[the RPA on formation and cohesion (on PBE's orbitals)] tetragonal tin monophosphide (SnP) in I4mm, tetragonal: E_f (RPA) = -0.06 eV per atom, RPA cohesive energy = 3.29 eV per atom